Compound	Space group	System	Theory	Calculated bandgap [eV]
tetragonal Ag2 Au1 S4 V1(100) slab	I-42m	thickness t = 5.5 Å	HSEsol+SOC	1.66